r²SCAN predicts that double perovskite Sr2HoRuO6 has a heat of formation of -2.76 eV atom⁻¹.